DFT results

formula & observed & functional & E_form [eV atom⁻¹] \\
\hline
chalcopyrite CdSiAs₂ & formation enthalpy -74.5 kJ/mol & DFT (LDA) & -0.10 \\